Formula & Space group & System & Theory & Remark & Result & experimental value \\
\hline
ordered Hf₀.₅Zr₀.₅O₂ & Cmmm & +1.5% biaxial strain in the (001) plane, other dimensions held & DFT (PBE) & - & strain-induced change in total energy 6.924 meV per atom; mean in-plane stress (negative in compression) 5.936 GPa & - \\
NaGe₃P₃ & Pmc2₁ & -3% biaxial strain in the (001) plane, other dimensions held & DFT (PBE) & doubtful & directional harmonic mean hole mass ⟨1/mh*⟩⁻¹ 1.164 m0 & - \\
Ba₂HfTaO₆ & P4/mmm & -2.4% uniaxial strain along [001] & DFT (PBE) & - & unit-cell edge length a 4.190 angstrom; c lattice constant 8.146 angstrom; theoretical density 8.479 g/cc; mean nearest-neighbor separation 2.228 angstrom; minimum first-shell distance around Ta 1.998 angstrom; distance from Ta to its farthest first-shell neighbor 2.095 angstrom & - \\
WMoS4 & - & sheet, +0.5% biaxial strain in its plane & DFT (LDA) & - & ionisation energy 6.07 eV & - \\
TlFeSe₂O₈ & P321 & - & PBE+U & - & unit-cell edge length a 5.254 angstrom; c lattice constant 8.670 angstrom & - \\
H₂ZnO₂ & - & isolated sheet, +0.5% biaxial strain in its plane & DFT (PBE) & - & conduction band minimum below the vacuum level 1.56 eV & - \\
ordered Ga₀.₂₅Al₀.₇₅N & Cm & Cm order with 46% unlike pairs & DFT (r2SCAN) & - & configurational energy (Pm ordering taken as zero) -0.892 meV per atom & - \\
La₃Y₃TaNbSe₁₄ & P1 & - & DFT (PBEsol) & doubtful & directional harmonic mean hole mass ⟨1/mh*⟩⁻¹ 0.464 m0 & - \\
Sc₂In₂YAlN₆ & Cm & - & hybrid DFT (HSE06) & - & theoretical Eg^dir 2.924 eV & - \\
Nb₂MoS₆ & - & isolated sheet & GFN1-xTB (tight binding) & - & DOS within ~0.2 eV of EF 1.036 states/eV per atom & - \\
Cr₂CN & R3̄m & spins ferromagnetic & DFT (PBE) & - & E_form -0.10 eV per atom & - \\
rock-salt CdS & Fm-3m & - & WC & - & Hill shear modulus 38.36 GPa; Young's modulus E in the Hill approximation 100.7 GPa; C11 166.0 GPa; C12 51.50 GPa; C44 29.18 GPa; Poisson's ratio (Voigt–Reuss–Hill average) 0.313 & CdS (P63mc): shear modulus 15 GPa, Young's modulus 45 GPa; CdS (hexagonal, P63mc): Poisson's ratio 0.38 (293 K, polycrystal average from single-crystal data) \\
In2GaAlO6 & R3 & - & DFT (PBE) & - & unit-cell edge length a 5.265 angstrom; c lattice constant 13.80 angstrom; theoretical density 6.353 g/cc; mean nearest-neighbor separation 1.976 angstrom; minimum first-shell distance around Al 1.906 angstrom; distance from Al to its farthest first-shell neighbor 2.023 angstrom & - \\
PdNiGe2 & Pmn21 & - & DFT (PBEsol) & - & V/N 14.6 Å^3/atom & - \\
MgYGaSnN₄ & Pm & - & PET-OMat-S (machine-learned potential) & - & K0 118 GPa & - \\
Ga & I-43d & - & WC & - & DOS within ~0.2 eV of EF 0.401 states/eV per atom & - \\
GaAl₃AsSb₃ & Cm & +2% biaxial strain in the (100) plane, other dimensions held & HSE06@PBE & - & theoretical VBM–CBM gap 0.77 eV & - \\
SrHgPCl & Pmm2 & - & DFT (PBE) & - & directional harmonic mean hole mass ⟨1/mh*⟩⁻¹ 1.057 m0; Hill shear modulus 10.80 GPa; Young's modulus E in the Hill approximation 27.86 GPa; Poisson's ratio (Voigt–Reuss–Hill average) 0.290; polycrystalline P-wave velocity 2.703 km/s & - \\
Ba₂PbSnO₆ & Fm3̄m & - & DFT (PBEsol) & - & V/N 14.9 Å^3/atom & - \\
Co₄NiSi₁₀ & Immm & at 8 GPa & SevenNet-0 (machine-learned potential) & - & V/N 12.4 Å^3/atom & - \\
zinc blende InSb & F4̄3m & -1.6% uniaxial strain along [111] & RPBE & - & strain-induced change in total energy 1.718 meV per atom; uniaxial stress (+ tensile, − compressive) -0.916 GPa & - \\
PbTi₂SnO₆ & P4/mmm & at 4.5 GPa & B3LYP & - & theoretical Eg^dir 2.642 eV & - \\
HfTaCN & P3m1 & - & DFT (PBEsol) & - & E_form -1.21 eV per atom & - \\
NiSi₂ & Fm3̄m & +3% uniaxial strain along [001] & PET-MAD-S 1.6 (machine-learned potential) & - & lowest zone-centre optic mode frequency (negative when imaginary) 292.0 1/cm & - \\